Relaxed structures from a DFT study of Li on Ga's site next to Zn on Ga's site in GaN (P63mc)

They can include metastable forms and reference structures, such as a clean host or a free molecule. Learned potentials proposed many of the starting structures, and made any amorphous part.

A periodic cell (Ga148LiN150Zn, charge -1, net moment 2 μB), relaxed in r2SCAN:
300
Lattice="15.919 0 0 -7.9595 13.7863 0 0 0 15.5531" pbc="T T T"
Ga 9.548 1.839 0.001
Ga 7.959 4.596 -0.001
Ga -3.186 7.355 0.001
Ga 3.185 7.357 0.001
Ga 6.368 7.352 0.001
Ga 9.551 7.352 -0.001
Ga -1.593 10.111 0
Ga 1.591 10.11 0
Ga 4.773 10.107 0.001
Ga -0.002 12.867 0
N 0.008 1.834 2.004
N 3.196 1.843 1.961
N 6.372 1.839 1.954
N 9.551 1.839 1.956
N 12.734 1.837 1.952
N -1.592 4.597 1.952
N 1.595 4.6 1.953
N 4.78 4.599 1.955
N 7.961 4.596 1.954
N 11.144 4.595 1.953
N -3.185 7.352 1.956
N 0 7.354 1.953
N 3.185 7.355 1.956
N 6.369 7.352 1.956
N 9.552 7.351 1.954
N -4.775 10.105 1.954
N -1.592 10.11 1.955
N 1.591 10.11 1.955
N 4.774 10.107 1.956
N 7.959 10.104 1.955
N -6.366 12.854 1.961
N -3.183 12.866 1.954
N 0 12.867 1.955
N 3.182 12.866 1.953
N 6.365 12.861 1.953
Ga 1.591 0.919 2.581
Ga 4.78 0.919 2.592
Ga 7.961 0.92 2.593
Ga 11.147 0.919 2.589
Ga 14.337 0.919 2.579
Ga 0.005 3.667 2.579
Ga 3.183 3.68 2.589
Ga 6.368 3.677 2.591
Ga 9.553 3.676 2.592
Ga 12.741 3.673 2.585
Ga -1.591 6.43 2.589
Ga 1.592 6.432 2.589
Ga 4.776 6.434 2.592
Ga 7.96 6.433 2.593
Ga 11.144 6.432 2.592
Ga -3.184 9.189 2.593
Ga -0.001 9.19 2.591
Ga 3.183 9.191 2.593
Ga 6.367 9.19 2.592
Ga 9.551 9.19 2.591
Ga -4.774 11.944 2.592
Ga -1.593 11.948 2.592
Ga 1.592 11.949 2.591
Ga 4.777 11.948 2.589
Ga 7.956 11.946 2.589
N 1.6 0.914 4.546
N 4.779 0.918 4.546
N 7.96 0.919 4.547
N 11.142 0.918 4.544
N 14.324 0.916 4.546
N 0.001 3.681 4.546
N 3.186 3.677 4.545
N 6.369 3.677 4.546
N 9.551 3.676 4.546
N 12.735 3.676 4.543
N -1.592 6.435 4.544
N 1.592 6.436 4.544
N 4.776 6.434 4.547
N 7.96 6.433 4.547
N 11.143 6.433 4.546
N -3.184 9.19 4.547
N -0.001 9.192 4.546
N 3.183 9.191 4.547
N 6.367 9.19 4.547
N 9.552 9.189 4.546
N -4.774 11.945 4.546
N -1.592 11.948 4.546
N 1.591 11.948 4.546
N 4.773 11.946 4.544
N 7.96 11.946 4.545
Ga 0.004 1.836 5.17
Ga 3.184 1.837 5.184
Ga 6.367 1.838 5.186
Ga 9.552 1.838 5.184
Ga 12.737 1.837 5.179
Ga -1.59 4.594 5.179
Ga 1.592 4.596 5.18
Ga 4.775 4.595 5.184
Ga 7.959 4.595 5.186
Ga 11.145 4.594 5.183
Ga -3.183 7.352 5.184
Ga 0 7.352 5.183
Ga 3.183 7.353 5.184
Ga 6.367 7.353 5.186
Ga 9.552 7.353 5.186
Ga -4.776 10.11 5.186
Ga -1.593 10.11 5.185
Ga 1.591 10.11 5.185
Ga 4.775 10.11 5.184
Ga 7.96 10.11 5.184
Ga -6.367 12.868 5.184
Ga -3.185 12.867 5.185
Ga -0.001 12.867 5.185
Ga 3.184 12.867 5.183
Ga 6.367 12.867 5.18
N 0.001 1.837 7.129
N 3.183 1.838 7.135
N 6.366 1.839 7.138
N 9.55 1.838 7.138
N 12.733 1.838 7.133
N -1.593 4.597 7.133
N 1.594 4.598 7.132
N 4.776 4.596 7.136
N 7.959 4.595 7.139
N 11.142 4.596 7.137
N -3.185 7.354 7.138
N -0.001 7.354 7.136
N 3.184 7.354 7.137
N 6.367 7.353 7.138
N 9.551 7.353 7.139
N -4.777 10.11 7.138
N -1.593 10.111 7.138
N 1.59 10.111 7.138
N 4.775 10.109 7.137
N 7.959 10.109 7.136
N -6.368 12.867 7.135
N -3.185 12.868 7.137
N -0.002 12.867 7.138
N 3.182 12.867 7.136
N 6.366 12.864 7.132
Ga 1.592 0.919 7.783
Ga 4.771 0.92 7.782
Ga 7.957 0.92 7.779
Ga 11.143 0.919 7.775
Ga 14.329 0.917 7.767
Ga 0.002 3.675 7.767
Ga 3.183 3.675 7.779
Ga 6.365 3.676 7.78
Ga 9.551 3.676 7.777
Ga 12.736 3.676 7.773
Ga -1.592 6.433 7.775
Ga 1.592 6.433 7.776
Ga 4.775 6.433 7.778
Ga 7.959 6.434 7.779
Ga 11.143 6.434 7.777
Ga -3.186 9.193 7.779
Ga -0.002 9.191 7.778
Ga 3.183 9.191 7.777
Ga 6.368 9.192 7.778
Ga 9.55 9.193 7.78
Ga 1.59 11.949 7.778
Ga 4.776 11.948 7.776
Ga 7.96 11.949 7.779
Ga -4.78 11.951 7.782
Ga -1.596 11.95 7.78
N 1.59 0.92 9.731
N 4.772 0.919 9.727
N 7.957 0.92 9.73
N 11.14 0.918 9.727
N 14.321 0.915 9.714
N 0.001 3.684 9.714
N 3.182 3.68 9.722
N 6.366 3.677 9.731
N 9.551 3.677 9.73
N 12.735 3.676 9.725
N -1.593 6.436 9.727
N 1.59 6.438 9.726
N 4.775 6.435 9.729
N 7.959 6.434 9.731
N 11.143 6.434 9.73
N -3.186 9.192 9.73
N -0.003 9.193 9.73
N 3.181 9.192 9.729
N 6.366 9.19 9.729
N 9.55 9.192 9.731
N -1.595 11.949 9.731
N 1.589 11.949 9.73
N 4.771 11.947 9.726
N 7.955 11.947 9.722
N -4.778 11.951 9.727
Ga -0.001 1.838 10.363
Ga 3.178 1.842 10.412
Ga 6.359 1.837 10.376
Ga 9.55 1.838 10.369
Ga 12.738 1.836 10.364
Ga -1.589 4.594 10.364
Ga 1.594 4.595 10.367
Ga 4.769 4.594 10.376
Ga 7.957 4.595 10.371
Ga 11.145 4.594 10.369
Ga -3.184 7.354 10.369
Ga 0 7.353 10.37
Ga 3.183 7.353 10.369
Ga 6.366 7.354 10.371
Ga 9.55 7.355 10.371
Ga -4.78 10.118 10.376
Ga -1.595 10.112 10.371
Ga 1.59 10.111 10.37
Ga 4.775 10.11 10.369
Ga 7.957 10.116 10.376
Ga -6.375 12.87 10.412
Ga -3.192 12.872 10.375
Ga -0.004 12.868 10.371
Ga 3.183 12.867 10.37
Ga 6.369 12.865 10.367
N 6.379 1.838 12.325
N 9.552 1.838 12.321
N 12.719 1.84 12.312
N -0.135 1.916 12.272
N 3.235 1.884 12.314
N -1.602 4.609 12.312
N 1.599 4.608 12.313
N 4.785 4.616 12.324
N 7.962 4.595 12.323
N 11.144 4.595 12.322
N -3.184 7.352 12.321
N 0 7.357 12.323
N 3.184 7.358 12.321
N 6.368 7.352 12.322
N 9.552 7.35 12.323
N -4.77 10.1 12.325
N -1.592 10.111 12.324
N 1.59 10.111 12.322
N 4.771 10.106 12.321
N 7.946 10.092 12.324
N -6.382 12.799 12.314
N -3.186 12.868 12.325
N -0.001 12.866 12.324
N 3.18 12.865 12.323
N 6.36 12.854 12.313
Li 1.622 0.901 12.89
Ga 4.746 0.932 12.954
Ga 7.958 0.918 12.963
Ga 11.14 0.914 12.966
Ga 14.32 0.898 12.978
Ga 0.014 3.692 12.978
Ga 3.187 3.661 12.955
Ga 6.362 3.676 12.958
Ga 9.552 3.676 12.962
Ga 12.741 3.673 12.961
Ga -1.589 6.439 12.966
Ga 1.596 6.434 12.963
Ga 4.776 6.438 12.962
Ga 7.958 6.434 12.96
Ga 11.144 6.433 12.962
Ga -3.184 9.193 12.963
Ga -0.001 9.193 12.963
Ga 3.182 9.192 12.962
Ga 6.364 9.188 12.962
Ga 9.548 9.196 12.958
Ga 1.589 11.948 12.963
Ga 4.777 11.944 12.963
Ga -4.802 11.967 12.954
Ga -1.601 11.953 12.962
Ga 7.974 11.953 12.955
N 4.792 0.919 14.914
N 7.96 0.918 14.916
N 11.125 0.918 14.915
N 14.257 0.878 14.891
N 3.19 3.69 14.917
N 6.369 3.679 14.915
N 9.551 3.677 14.915
N 12.734 3.677 14.912
N 0.001 3.757 14.891
N -1.6 6.45 14.915
N 4.778 6.44 14.917
N 7.959 6.433 14.915
N 11.142 6.433 14.915
N 1.6 6.45 14.915
N -3.183 9.19 14.916
N -0.002 9.194 14.916
N 3.181 9.192 14.915
N 6.363 9.186 14.917
N 9.55 9.188 14.915
N -4.768 11.934 14.914
N -1.593 11.948 14.916
N 1.588 11.947 14.916
N 4.765 11.932 14.915
N 7.95 11.935 14.917
N 1.629 0.898 15.073
Ga 12.738 1.829 15.545
Zn -0.036 1.859 15.527
Ga 3.21 1.856 15.548
Ga -1.583 4.597 15.545
Ga 1.585 4.597 15.546
Ga 0.001 7.352 15.55
Ga -6.37 12.836 15.548
Ga -3.189 12.87 15.549
Ga 3.185 12.866 15.55
Ga 6.362 12.872 15.546
Ga 6.371 1.84 15.551
Ga 4.775 4.601 15.551
Ga 11.147 4.593 15.551
Ga -4.776 10.106 15.551
Ga 7.954 10.107 15.551

A periodic cell (Ga148LiN150Zn, charge -2, net moment 1 μB), relaxed in r2SCAN:
300
Lattice="15.919 0 0 -7.9595 13.7863 0 0 0 15.5531" pbc="T T T"
Ga 6.369 1.842 0.001
Ga 9.552 1.839 0
Ga 3.196 1.86 0.02
Ga 7.96 4.596 -0.001
Ga -3.185 7.351 0
Ga 3.181 7.355 0
Ga 6.366 7.353 0.001
Ga 9.551 7.352 -0.001
Ga -4.778 10.106 0.001
Ga -1.594 10.11 -0.001
Ga 4.772 10.11 0
Ga -6.381 12.845 0.02
Ga -0.002 12.868 -0.001
N 12.734 1.836 1.948
N -1.591 4.597 1.948
N 0.015 1.829 2.008
N 3.199 1.845 1.971
N 6.372 1.839 1.957
N 9.55 1.839 1.956
N 1.598 4.602 1.952
N 4.78 4.599 1.956
N 7.96 4.596 1.955
N 11.143 4.595 1.952
N -3.185 7.353 1.956
N -0.001 7.355 1.951
N 3.185 7.356 1.957
N 6.368 7.352 1.956
N 9.551 7.351 1.955
N -4.775 10.105 1.957
N -1.593 10.11 1.955
N 1.59 10.11 1.954
N 4.773 10.106 1.957
N 7.958 10.104 1.956
N -6.367 12.85 1.971
N -3.184 12.867 1.956
N -0.001 12.867 1.955
N 3.181 12.866 1.951
N 6.364 12.858 1.952
Ga 1.571 0.931 2.571
Ga 4.775 0.921 2.595
Ga 7.962 0.92 2.592
Ga 11.155 0.922 2.582
Ga 14.363 0.932 2.555
Ga 0.006 3.638 2.555
Ga 3.177 3.681 2.59
Ga 6.366 3.677 2.591
Ga 9.555 3.676 2.589
Ga 12.746 3.669 2.576
Ga -1.589 6.422 2.582
Ga 1.59 6.426 2.584
Ga 4.774 6.434 2.591
Ga 7.959 6.433 2.592
Ga 11.145 6.43 2.589
Ga -3.184 9.188 2.592
Ga -0.001 9.187 2.588
Ga 3.183 9.191 2.592
Ga 6.366 9.191 2.591
Ga 9.549 9.191 2.591
Ga -4.778 11.947 2.595
Ga -1.594 11.949 2.59
Ga 1.594 11.95 2.588
Ga 4.78 11.953 2.584
Ga 7.952 11.951 2.59
N 4.781 0.918 4.55
N 7.959 0.919 4.547
N 11.139 0.918 4.541
N 14.318 0.912 4.543
N 0.001 3.687 4.543
N 3.186 3.679 4.548
N 6.368 3.677 4.547
N 9.55 3.677 4.545
N 12.733 3.677 4.538
N -1.594 6.437 4.541
N 1.592 6.438 4.543
N 4.776 6.435 4.547
N 7.959 6.433 4.547
N 11.142 6.434 4.545
N -3.184 9.19 4.547
N -0.001 9.192 4.545
N 3.182 9.192 4.547
N 6.366 9.189 4.547
N 9.551 9.189 4.547
N -4.772 11.943 4.55
N -1.592 11.947 4.546
N 1.59 11.948 4.545
N 4.771 11.945 4.543
N 7.958 11.944 4.548
N 1.606 0.91 4.551
Ga 0.001 1.837 5.15
Ga 3.181 1.836 5.181
Ga 6.367 1.838 5.186
Ga 9.553 1.837 5.181
Ga 12.74 1.835 5.172
Ga -1.588 4.592 5.172
Ga 1.586 4.595 5.176
Ga 4.773 4.595 5.184
Ga 7.959 4.595 5.185
Ga 11.147 4.593 5.179
Ga -3.183 7.351 5.181
Ga -0.001 7.351 5.179
Ga 3.181 7.352 5.183
Ga 6.366 7.353 5.185
Ga 9.552 7.352 5.185
Ga -4.776 10.109 5.186
Ga -1.593 10.11 5.184
Ga 1.59 10.11 5.183
Ga 4.774 10.112 5.183
Ga 7.958 10.112 5.184
Ga -6.368 12.87 5.181
Ga -3.185 12.867 5.186
Ga -0.001 12.867 5.184
Ga 3.184 12.868 5.179
Ga 6.365 12.872 5.176
N -0.001 1.838 7.118
N 3.185 1.84 7.135
N 6.367 1.839 7.138
N 9.548 1.839 7.135
N 12.729 1.84 7.128
N -1.597 4.599 7.128
N 1.593 4.599 7.13
N 4.777 4.597 7.136
N 7.958 4.596 7.139
N 11.14 4.597 7.134
N -3.186 7.354 7.135
N -0.002 7.355 7.134
N 3.183 7.354 7.136
N 6.366 7.353 7.139
N 9.55 7.353 7.139
N -4.777 10.109 7.138
N -1.594 10.111 7.138
N 1.589 10.111 7.138
N 4.773 10.109 7.136
N 7.958 10.107 7.136
N -6.369 12.865 7.135
N -3.185 12.867 7.137
N -0.002 12.867 7.138
N 3.181 12.867 7.134
N 6.364 12.863 7.13
Ga 1.586 0.922 7.775
Ga 4.771 0.921 7.78
Ga 7.957 0.921 7.779
Ga 11.144 0.92 7.774
Ga 14.328 0.921 7.763
Ga -0.002 3.674 7.763
Ga 3.18 3.676 7.774
Ga 6.364 3.677 7.78
Ga 9.551 3.676 7.777
Ga 12.736 3.675 7.771
Ga -1.593 6.431 7.774
Ga 1.589 6.431 7.775
Ga 4.773 6.433 7.778
Ga 7.958 6.434 7.779
Ga 11.143 6.433 7.777
Ga -3.187 9.191 7.779
Ga -0.002 9.19 7.778
Ga 3.183 9.191 7.778
Ga 6.366 9.193 7.778
Ga 9.549 9.193 7.78
Ga -1.596 11.95 7.781
Ga 1.591 11.95 7.778
Ga -4.78 11.951 7.78
Ga 4.776 11.951 7.775
Ga 7.957 11.951 7.774
N 1.585 0.922 9.721
N 4.774 0.918 9.725
N 7.956 0.92 9.73
N 11.137 0.918 9.723
N 14.317 0.917 9.706
N -0.003 3.685 9.706
N 3.182 3.681 9.718
N 6.365 3.677 9.731
N 9.549 3.677 9.729
N 12.732 3.678 9.719
N -1.595 6.438 9.723
N 1.589 6.438 9.725
N 4.773 6.435 9.729
N 7.957 6.434 9.731
N 11.141 6.435 9.729
N -3.187 9.192 9.73
N -0.003 9.192 9.73
N 3.181 9.192 9.729
N 6.365 9.191 9.729
N 9.549 9.192 9.731
N -4.776 11.949 9.725
N -1.595 11.949 9.732
N 1.589 11.949 9.73
N 4.77 11.947 9.725
N 7.954 11.946 9.718
Ga -0.013 1.845 10.378
Ga 3.173 1.841 10.386
Ga 6.359 1.837 10.375
Ga 9.551 1.837 10.371
Ga 12.738 1.837 10.368
Ga -1.59 4.593 10.369
Ga 1.586 4.591 10.368
Ga 4.766 4.594 10.375
Ga 7.956 4.594 10.372
Ga 11.146 4.593 10.37
Ga -0.003 7.35 10.372
Ga -3.184 7.353 10.371
Ga 3.179 7.352 10.372
Ga 6.364 7.354 10.372
Ga 9.55 7.355 10.372
Ga -4.779 10.117 10.375
Ga -1.595 10.111 10.372
Ga 1.59 10.111 10.371
Ga 4.774 10.114 10.372
Ga 7.956 10.118 10.375
Ga -6.375 12.874 10.386
Ga -3.192 12.871 10.375
Ga -0.003 12.869 10.372
Ga 3.184 12.87 10.372
Ga 6.368 12.873 10.368
N 6.375 1.838 12.325
N 9.546 1.838 12.321
N 12.713 1.843 12.306
N -0.074 1.881 12.281
N 3.229 1.873 12.302
N -1.607 4.612 12.306
N 1.595 4.601 12.307
N 4.78 4.609 12.324
N 7.958 4.597 12.324
N 11.137 4.598 12.32
N -3.187 7.356 12.321
N -0.002 7.355 12.322
N 3.181 7.356 12.321
N 6.365 7.353 12.323
N 9.549 7.353 12.324
N -4.772 10.103 12.325
N -1.593 10.111 12.324
N 1.589 10.111 12.323
N 4.771 10.11 12.321
N 7.95 10.098 12.324
N -6.376 12.809 12.302
N -3.187 12.869 12.326
N -0.002 12.867 12.324
N 3.18 12.867 12.322
N 6.364 12.861 12.307
Zn 1.538 0.95 12.962
Ga 4.753 0.932 12.959
Ga 7.958 0.921 12.963
Ga 11.147 0.924 12.967
Ga 14.331 0.929 12.989
Ga -0.007 3.668 12.989
Ga 3.176 3.668 12.958
Ga 6.361 3.676 12.96
Ga 9.552 3.676 12.961
Ga 12.741 3.672 12.957
Ga -1.595 6.427 12.967
Ga 1.589 6.422 12.966
Ga 4.772 6.436 12.962
Ga 7.957 6.435 12.961
Ga 11.143 6.433 12.961
Ga -3.187 9.19 12.963
Ga -0.002 9.188 12.963
Ga 3.182 9.191 12.963
Ga 6.363 9.192 12.962
Ga 9.547 9.196 12.96
Ga -4.799 11.96 12.959
Ga -1.601 11.953 12.963
Ga 1.592 11.95 12.963
Ga 4.784 11.956 12.966
Ga 7.963 11.959 12.958
N 1.751 0.827 14.908
N 4.789 0.922 14.918
N 7.956 0.92 14.917
N 11.121 0.921 14.916
N 14.257 0.872 14.879
N 3.19 3.688 14.916
N 6.368 3.68 14.916
N 9.548 3.679 14.915
N 12.731 3.678 14.908
N 0.006 3.759 14.879
N 4.778 6.439 14.916
N 7.958 6.434 14.915
N 11.139 6.434 14.915
N -1.605 6.451 14.916
N 1.604 6.452 14.915
N -3.187 9.193 14.917
N -0.003 9.194 14.916
N 3.181 9.192 14.916
N 6.363 9.185 14.916
N 9.548 9.188 14.916
N -4.772 11.935 14.918
N -1.595 11.949 14.918
N 1.587 11.948 14.916
N 4.765 11.927 14.915
N 7.952 11.936 14.916
Ga 12.769 1.821 15.534
Li -0.094 1.892 15.545
Ga -1.561 4.574 15.534
Ga 1.561 4.58 15.537
Ga 11.154 4.589 15.548
Ga -0.001 7.344 15.544
Ga 3.191 12.871 15.544
Ga 6.365 12.901 15.537
Ga 4.769 4.599 15.551
Ga 1.591 10.11 15.551
Ga 7.952 10.113 15.551
Ga -3.193 12.872 15.551

A periodic cell (Ga148LiN150Zn, charge -3), relaxed in r2SCAN:
300
Lattice="15.919 0 0 -7.9595 13.7863 0 0 0 15.5531" pbc="T T T"
Ga 9.551 1.838 0
Ga -3.184 7.353 0
Ga 3.182 7.351 -0.001
Ga 6.366 7.353 0
Ga 4.776 10.112 -0.001
N -0.008 1.842 2.047
N 3.201 1.846 1.967
N 6.374 1.839 1.957
N 9.548 1.84 1.958
N 12.725 1.839 1.952
N -1.598 4.603 1.952
N 1.596 4.602 1.953
N 4.779 4.599 1.955
N 7.959 4.597 1.956
N 11.14 4.597 1.954
N -3.187 7.355 1.958
N -0.001 7.355 1.952
N 3.186 7.356 1.957
N 6.368 7.352 1.957
N 9.55 7.352 1.956
N -4.774 10.104 1.957
N -1.592 10.11 1.955
N 1.591 10.11 1.955
N 4.774 10.106 1.957
N 7.958 10.104 1.955
N -6.365 12.848 1.967
N -3.183 12.866 1.952
N 0 12.867 1.955
N 3.181 12.866 1.952
N 6.364 12.86 1.953
Ga 1.563 0.936 2.534
Ga 4.767 0.924 2.584
Ga 7.959 0.921 2.59
Ga 11.152 0.923 2.582
Ga 14.356 0.936 2.559
Ga -0.001 3.642 2.559
Ga 3.175 3.671 2.58
Ga 6.363 3.675 2.587
Ga 9.553 3.676 2.588
Ga 12.745 3.67 2.577
Ga -1.591 6.424 2.582
Ga 1.59 6.422 2.581
Ga 4.774 6.431 2.588
Ga 7.959 6.434 2.59
Ga 11.144 6.431 2.588
Ga -3.186 9.19 2.59
Ga -0.001 9.187 2.587
Ga 3.185 9.19 2.59
Ga 6.368 9.193 2.588
Ga 9.55 9.194 2.587
Ga -4.784 11.953 2.584
Ga -1.597 11.951 2.585
Ga 1.594 11.95 2.587
Ga 4.784 11.955 2.581
Ga 7.96 11.958 2.58
N 1.605 0.911 4.541
N 4.783 0.917 4.546
N 7.96 0.918 4.547
N 11.137 0.918 4.543
N 3.185 3.681 4.545
N 6.369 3.677 4.545
N 9.55 3.677 4.546
N 12.732 3.678 4.542
N -1.595 6.439 4.543
N 1.593 6.44 4.542
N 4.776 6.435 4.546
N 7.959 6.434 4.547
N 11.141 6.434 4.546
N -3.183 9.191 4.547
N 0 9.192 4.545
N 3.182 9.191 4.547
N 6.366 9.189 4.546
N 9.551 9.189 4.545
N -4.771 11.942 4.546
N -1.59 11.947 4.543
N 1.59 11.947 4.545
N 4.77 11.943 4.542
N 7.956 11.944 4.545
N 14.31 0.91 4.551
N -0.001 3.696 4.551
Ga 0.002 1.837 5.135
Ga 3.177 1.834 5.17
Ga 6.365 1.837 5.182
Ga 9.552 1.837 5.182
Ga 12.738 1.835 5.175
Ga -1.588 4.594 5.175
Ga 1.587 4.595 5.175
Ga 4.771 4.593 5.18
Ga 7.958 4.594 5.184
Ga 11.147 4.593 5.18
Ga -3.183 7.352 5.182
Ga 0 7.35 5.179
Ga 3.181 7.352 5.181
Ga 6.366 7.353 5.184
Ga 9.551 7.354 5.184
Ga -4.776 10.112 5.182
Ga -1.593 10.111 5.182
Ga 1.591 10.11 5.183
Ga 4.775 10.112 5.181
Ga 7.959 10.115 5.18
Ga -6.367 12.875 5.17
Ga -3.186 12.868 5.179
Ga -0.001 12.867 5.182
Ga 3.185 12.868 5.179
Ga 6.366 12.871 5.175
N -0.001 1.838 7.11
N 3.187 1.839 7.128
N 6.369 1.84 7.135
N 9.549 1.839 7.136
N 12.729 1.841 7.131
N -1.598 4.599 7.131
N 1.594 4.6 7.129
N 4.779 4.598 7.133
N 7.959 4.596 7.139
N 11.14 4.597 7.135
N -3.185 7.354 7.136
N -0.001 7.354 7.134
N 3.184 7.354 7.136
N 6.367 7.353 7.138
N 9.55 7.353 7.139
N -4.776 10.107 7.135
N -1.592 10.11 7.137
N 1.591 10.11 7.138
N 4.774 10.109 7.136
N 7.959 10.106 7.133
N -6.368 12.864 7.128
N -3.182 12.866 7.131
N -0.001 12.867 7.137
N 3.182 12.867 7.134
N 6.364 12.862 7.129
Ga 1.586 0.922 7.77
Ga 4.77 0.92 7.774
Ga 7.957 0.92 7.779
Ga 11.146 0.92 7.777
Ga 14.332 0.922 7.762
Ga 0 3.67 7.762
Ga 3.181 3.674 7.771
Ga 6.364 3.675 7.779
Ga 9.552 3.676 7.778
Ga 12.737 3.675 7.774
Ga -1.592 6.43 7.777
Ga 1.591 6.429 7.777
Ga 4.774 6.432 7.779
Ga 7.958 6.434 7.78
Ga 11.144 6.433 7.778
Ga -3.186 9.192 7.779
Ga -0.001 9.189 7.779
Ga 3.184 9.19 7.779
Ga 6.368 9.193 7.779
Ga 9.55 9.194 7.779
Ga 1.593 11.95 7.779
Ga -4.779 11.952 7.774
Ga -1.596 11.95 7.78
Ga 4.778 11.951 7.777
Ga 7.96 11.951 7.771
N 1.589 0.92 9.712
N 4.779 0.915 9.716
N 7.959 0.919 9.729
N 11.14 0.918 9.725
N 14.321 0.916 9.704
N -0.001 3.682 9.704
N 3.184 3.682 9.711
N 6.366 3.676 9.73
N 9.55 3.677 9.73
N 12.733 3.677 9.721
N -1.593 6.437 9.725
N 1.591 6.437 9.726
N 4.775 6.434 9.729
N 7.959 6.434 9.731
N 11.142 6.434 9.73
N -3.184 9.191 9.729
N -0.001 9.191 9.731
N 3.183 9.191 9.73
N 6.366 9.191 9.729
N 9.55 9.192 9.73
N -4.771 11.946 9.716
N -1.591 11.947 9.731
N 1.591 11.948 9.731
N 4.772 11.947 9.726
N 7.955 11.945 9.711
Ga -0.004 1.84 10.39
Ga 3.177 1.838 10.386
Ga 6.359 1.834 10.377
Ga 9.553 1.836 10.374
Ga 12.744 1.835 10.373
Ga -1.585 4.589 10.373
Ga 1.588 4.586 10.371
Ga 4.765 4.59 10.377
Ga 7.957 4.593 10.374
Ga 11.148 4.592 10.374
Ga -0.001 7.348 10.375
Ga 3.18 7.35 10.374
Ga -3.181 7.352 10.374
Ga 6.364 7.354 10.374
Ga 9.552 7.356 10.374
Ga -4.777 10.119 10.377
Ga -1.594 10.111 10.374
Ga 1.592 10.11 10.373
Ga 4.776 10.114 10.374
Ga 7.959 10.121 10.377
Ga -6.371 12.873 10.386
Ga -3.192 12.872 10.375
Ga -0.002 12.868 10.374
Ga 3.188 12.87 10.375
Ga 6.373 12.875 10.371
N 6.381 1.837 12.322
N 9.55 1.838 12.322
N 12.715 1.842 12.307
N -0.068 1.877 12.282
N 3.245 1.876 12.285
N -1.606 4.611 12.307
N 1.597 4.598 12.306
N 4.783 4.61 12.322
N 7.959 4.596 12.324
N 11.138 4.598 12.322
N -3.185 7.354 12.322
N 0 7.353 12.324
N 3.182 7.355 12.323
N 6.366 7.353 12.324
N 9.55 7.352 12.324
N -4.768 10.098 12.322
N -1.59 10.11 12.325
N 1.591 10.11 12.324
N 4.772 10.11 12.323
N 7.95 10.096 12.322
N -6.37 12.795 12.285
N -3.184 12.867 12.322
N 0.001 12.865 12.325
N 3.183 12.867 12.324
N 6.368 12.861 12.306
Zn 1.568 0.932 13.025
Ga 4.75 0.933 12.965
Ga 7.959 0.921 12.966
Ga 11.153 0.925 12.971
Ga 14.348 0.934 12.998
Ga -0.003 3.651 12.998
Ga 3.176 3.655 12.96
Ga 6.36 3.673 12.96
Ga 9.553 3.675 12.963
Ga 12.746 3.67 12.959
Ga -1.593 6.422 12.971
Ga 1.59 6.413 12.97
Ga 4.773 6.432 12.965
Ga 7.958 6.434 12.962
Ga 11.145 6.433 12.963
Ga -3.186 9.19 12.966
Ga -0.001 9.186 12.966
Ga 3.185 9.19 12.966
Ga 6.367 9.193 12.965
Ga 9.55 9.199 12.96
Ga -4.801 11.963 12.965
Ga -1.602 11.954 12.965
Ga 1.595 11.95 12.966
Ga 4.792 11.959 12.97
Ga 7.973 11.965 12.96
N 4.801 0.923 14.916
N 7.961 0.92 14.918
N 11.118 0.923 14.918
N 14.244 0.875 14.882
N 3.192 3.682 14.913
N 6.371 3.68 14.916
N 9.548 3.68 14.917
N 12.727 3.681 14.91
N -0.004 3.77 14.882
N 1.606 6.45 14.918
N 4.78 6.436 14.918
N 7.959 6.434 14.916
N 11.138 6.435 14.917
N -1.608 6.453 14.918
N -3.184 9.189 14.918
N 0 9.192 14.918
N 3.184 9.19 14.917
N 6.367 9.185 14.918
N 9.549 9.186 14.916
N -4.767 11.923 14.916
N -1.591 11.947 14.918
N 1.591 11.947 14.918
N 4.768 11.928 14.918
N 7.958 11.938 14.913
N 1.644 0.889 14.973
Li 0.005 1.835 15.536
Ga 3.135 1.813 15.538
Ga 6.363 1.836 15.55
Ga 12.771 1.822 15.536
Ga -1.56 4.572 15.536
Ga 1.561 4.563 15.534
Ga 4.761 4.587 15.548
Ga 11.153 4.589 15.549
Ga 0 7.339 15.544
Ga -4.777 10.115 15.55
Ga -1.595 10.11 15.55
Ga 7.959 10.126 15.548
Ga -6.371 12.922 15.538
Ga -3.202 12.877 15.54
Ga -0.002 12.869 15.55
Ga 3.196 12.874 15.544
Ga 6.38 12.91 15.534
Ga 7.957 4.595 15.551
Ga 9.551 7.355 15.551
Ga 1.593 10.109 15.551
